{"compound": "aqueous species Ge(H3SiO4)2(OH)3⁻", "system": "trigonal bipyramidal, singlet, ligand bound by 2 O, protonated at O ×6; ligand, in any protonation state: silicate", "method": "ωB97M-V/SMD//B3LYP-D4 with no outer waters", "q_IAO(Ge) [e]": 1.73, "mean intrinsic atomic orbital (IAO) charge per H3SiO4 ligand [e]": -0.65, "mean q_IAO per OH ligand [e]": -0.48, "IAO charge on the most positive H [e]": 0.421}